NiH₂F₆ (C2/c, monoclinic) by r²SCAN+U -> mh* (∥ b) 16 mₑ, effective hole mass along a direction 9° from the a axis 18 mₑ, hole effective mass at 9° from the c* axis 36 mₑ
Li₃Cr₂TiO₆ (P-1, triclinic) by r²SCAN+U -> hole mass along an axis tilted 6° from [1−1−1] 2.3 mₑ, hole effective mass at 26° from the a* axis 12 mₑ
ZnBeS₂ (Pmn2₁, orthorhombic) by r2SCAN meta-GGA -> effective hole mass parallel to a 0.30 mₑ, hole effective mass along the c axis 1.1 mₑ
CuAlF₅ (Immm, orthorhombic) by r2SCAN meta-GGA -> effective hole mass parallel to a 3.3 mₑ, mh* (∥ b) 30 mₑ
BeSeO3·H2O (P212121) by r2SCAN meta-GGA -> mh* (∥ b) 2.8 mₑ, effective hole mass parallel to a 8.7 mₑ, hole effective mass along the c axis 10 mₑ
Bi₃GaS₆ (Cmc2₁, orthorhombic) by r²SCAN+rVV10 -> hole effective mass along the c axis 1.2 mₑ, effective hole mass parallel to a 1.5 mₑ, mh* (∥ b) 4.3 mₑ
CuCoSnS₄ (Imma, orthorhombic) by r2SCAN meta-GGA -> hole effective mass along the c axis 1.3 mₑ, mh* (∥ b) 1.7 mₑ, effective hole mass parallel to a 1.8 mₑ
C₂₄H₂₄O₁₈Yb₂ (P-1, triclinic) by r²SCAN+rVV10 -> effective hole mass along a direction 6° from the a axis 1.4 mₑ, hole mass 17° off the (010) normal 6.9 mₑ